Calculations on a threefold-coordinated Ge atom with one dangling bond and three Ge neighbours, near the interface between Al₂O₃ and Ge(001) (0.7 Å into the Ge from interface 1, the upper (001) face of Ge against Al2O3, total charge 0, reaction: Ge-H + H′2 → Ge-H′ + HH′) with HSE06 (remark: one path at one site in one model; an end point may not be fully relaxed; the path dips below its start; not checked against measurements) yield a reaction energy of 0.00 eV.
With RPBE//rev-vdW-DF2, we obtain for H* on chd-precovered Ru(10-15) (1.8 chd nm⁻²) (1.69 nm² cell, chd: 1,3-cyclohexadiene) (remark: the same calculation in rev-vdW-DF2 missed its lab check on clean surfaces; the clean surface's cell may differ in width) a change in adsorption energy relative to the clean surface (positive = weaker binding) of 0.03 eV.
Calculations on aqueous [Ge(C9H6NO)(OH)5]²⁻ (octahedral, singlet, ligand bound by 1 phenolic O; ligand, in any protonation state: 8-hydroxyquinolinate) with B3LYP-D4/C-PCM with no outer waters yield a Ge–phenolic O bond length of 2.016 Å, a shortest Ge–OH bond length of 1.890 Å and a longest Ge–OH bond of 1.921 Å.
With r2SCAN, we obtain for a Ga atom (bonded to 4 O; 3.59 Å from the defect) at an O vacancy (charge +2; the missing O was bonded to 2 Ga and 1 Zn; nearest metals Zn at 1.8 Å, Ga at 2.1 Å, Ga at 2.6 Å, Zn at 3.0 Å and Ga at 3.3 Å) in amorphous Ga-Zn oxide (Ga:Zn = 2:1) (remark: such values missed their lab check; a learned potential made the glass) a nuclear quadrupole coupling constant C_Q of ⁷¹Ga of -19.8 MHz and an electric-field-gradient (EFG) asymmetry η of 0.09.